First-principles data

When orthorhombic Ba3Sn2Ge2 in #71 is calculated with r²SCAN, the atomic volume is 35 Å3/atom.
When PtMn in P4/mmm is calculated with SCAN (remark: doubtful: the run may have ended in a false, metastable or unconverged electronic or spin state), the DOS within ~0.4 eV of EF is 0.364 states/eV per atom.
When TaCo2 in Fd-3m (+1.5% biaxial strain in the (001) plane) is calculated with PBEsol+SOC, the magnetic moment is 0.2 Bohr magnetons per atom.
When trigonal GaAl2P3 in #156 (-1.6% uniaxial deformation along [0001]) is calculated with GFN1-xTB (tight binding), the strain energy Es is 1.964 meV atom⁻¹ and the σ_uniaxial (tensile > 0) is -1.898 GPa.
We ran PET-OMAD-S (machine-learned potential) on trigonal In5AlN4As2 in #156 and found that its atomic volume is 18 Å3/atom.
When monoclinic C8H6S2 in #14 (shear strain of +1.2% between the [001] and [010] directions) is calculated with r²SCAN+D3(BJ), the mean nearest-neighbour (NN) spacing is 1.197 Å, the min. C–1NN distance is 1.078 Å and the maximum distance from C to its first-shell neighbors is 1.438 Å.
When monoclinic Mg2AgGaTe3Se in #8 is calculated with LMBJ, the directional harmonic mean hole mass ⟨1/mh*⟩⁻¹ is 0.630 m0.
We ran HSE on orthorhombic Ta3N5 in #63 (shear strain of +6.75% between the [001] and [010] directions) and found that its computed smallest direct gap is 2.409 eV.
We ran r²SCAN on monoclinic Ba2Ag2TiSe4S in #8 (lattice parameters set to Ba2Ag2ZrSe4S values) and found that its DOS within ~0.2 eV of EF is 0.082 states/eV per atom.
We ran SevenNet-0 (machine-learned potential) on SrIr3Zn2 in P6/mmm and found that its elastic stiffness c44 is 26.66 GPa, its νH is 0.386, its longitudinal wave velocity of the polycrystalline aggregate is 3.968 km/s, its isotropic aggregate VS is 1.712 km/s and its elastic Debye temperature θD is 219.4 K.
When monoclinic TaWS5 in #15 (external pressure of 4.5 GPa) is calculated with PET-OMat-S (machine-learned potential), the atomic volume is 21 Å3/atom.
We ran GGA-PBEsol on rhombohedral MgTiN2 in #166 and found that its atomic volume is 10 Å3/atom.
When monoclinic NbMoWSSe5 in #8 (biaxial ε∥ = +1.2%, (001) plane) is calculated with r²SCAN+D3(BJ), the DOS within ~0.2 eV of EF is 0.320 states/eV per atom, the strain energy Es is 3.663 meV atom⁻¹ and the mean biaxial stress (tension positive) is 2.566 GPa.
When zinc-blende Si0.5Ge0.5 in #216 (-1% uniaxial deformation along [001]) is calculated with r²SCAN, the atomic volume is 21 Å3/atom.
We ran GLLB-SC on tetragonal SiH8 in #119 (remark: doubtful) and found that its directional harmonic mean hole mass ⟨1/mh*⟩⁻¹ is 4.622 m0.
We ran PET-OMat-S (machine-learned potential) on tetragonal CoIn2Ni2 in #107 and found that its incompressibility is 123 GPa.